At the r2SCAN + Kubo-Greenwood on PBEsol geometries level, randomly placed Ag atoms on W sites in W [Im-3m] (3.0 per 100 lattice sites, atoms at rest, averaged over directions) (remark: spin-orbit coupling, which is left out, would probably raise it) shows a ρ0 of 25.5 uOhm cm and a specific residual resistivity of the defects ρ0/c of 8.5 μΩ cm per % of sites.
According to PBEsol + Kubo-Greenwood, Mo randomly substituted for Sc in cubic Al3Sc [Pm-3m] (mean over directions with stationary atoms, defect-to-lattice-site ratio 5.8:100, or 23% of the scandium positions) has a ρ0 of 78.6 uOhm cm and a specific residual resistivity of the defects ρ0/c of 14 μΩ cm per % of sites.